DFT results

r2SCAN ΔSCF on HSE06 geometries run on a-HfO2-coated a-InGaZnO4, Hf atom (bonded to 6 O at 1.98 to 2.43 Å and 1 F at 2.29 Å; bonded to the added F; 2.2 Å into the amorphous HfO2 from the interface) at an O vacancy with added 2 F (charge 0; 0.8 Å into the amorphous HfO2 from the interface) in a stack (remark: atoms' shifts narrowly missed their lab check; one small model of the interface; includes a wider rearrangement of the stack; atoms move off their sites; the frozen core made Hf's shifts 21% too large in test molecules) finished: core-level Hf 4f binding-energy shift (relative to the mean line inside the amorphous HfO2 without the defect) = -0.14 eV